DFT results

EAM (force field) run on Fe7Ni (C2/m), -0.8% uniaxial strain along [100] finished: E(ε) − E(0) = 0.829 meV per atom, uniaxial stress (+ tensile, − compressive) = -2.920 GPa
MACE-MPA-0 (machine-learned potential) run on Co4NbTi (No. 216), +3.6% biaxial strain in the (111) plane, other dimensions held finished: E(ε) − E(0) = 41.59 meV per atom, mean in-plane stress (negative in compression) = 13.42 GPa
MACE-MPA-0 (machine-learned potential) run on NiAs-type BaO, +1% biaxial strain in the (0001) plane, other dimensions held finished: E(ε) − E(0) = 2.229 meV per atom, mean in-plane stress (negative in compression) = 1.631 GPa
PET-OMAD-S (machine-learned potential) run on ZrSiC2 (No. 186), -1% biaxial strain in the (0001) plane finished: E(ε) − E(0) = 2.343 meV per atom, mean in-plane stress (negative in compression) = -2.801 GPa